Formula; Method; Remark; Index of refraction at 1550 nm
amorphous Si26Ag23Se51; r2SCAN with HSE06's shift; a learned potential made the glass; 2.670